1. Mo2MnFe3 [P63/mmc]: r2SCAN μ_0M_s 0.51 T, spin polarization ratio at the Fermi level 19 %
2. Na2In2(HPO4)4·H2O [P-1]: r2SCAN with spin–orbit coupling spin splitting ΔE_VB 0.00 meV, valence-band spin-splitting strength α_v 0.00 eV Å, conduction-electron spin splitting 0.00 meV, spin-splitting coefficient α for conduction electrons 0.00 eV Å
3. K2Os3WO12 [Cm]: HSE06 calculated E_g 0.68 eV
4. Li4Ca3Cr2N6 [C2/m]: r2SCAN mean atomic volume 11.5 Å^3/atom
5. Mg2PdAu [P4/mmm]: r2SCAN (remark: metallic, and in good metals electrons carry most of the heat) Pugh's ductility index (B/G) 2.99, longitudinal acoustic velocity 4.02 km s⁻¹, shear wave velocity 1.93 km s⁻¹, average elastic wave velocity v_m 2.17 km s⁻¹, Debye temperature θ_D 254 K, κ_L,min 0.67 W m⁻¹ K⁻¹
6. BaSr2WO6 [P21/c]: r2SCAN elastic stiffness C11 169 GPa, elastic stiffness C12 84.0 GPa, elastic stiffness C13 69.0 GPa, elastic stiffness C22 187 GPa, elastic stiffness C23 54.9 GPa, elastic stiffness C33 145 GPa
7. Y6RhZn5 [Cmmm]: r2SCAN (remark: metallic, and in good metals electrons carry most of the heat) Pugh's ductility index (B/G) 1.94, longitudinal acoustic velocity 4.48 km s⁻¹, shear wave velocity 2.47 km s⁻¹, average elastic wave velocity v_m 2.76 km s⁻¹, Debye temperature θ_D 293 K, κ_L,min 0.67 W m⁻¹ K⁻¹
8. RbBeScSe3 [Cmcm]: r2SCAN+rVV10 E_hull 0.0 meV atom⁻¹, atomisation energy per atom 4.41 eV per atom, mass per unit volume 4.21 g/cm³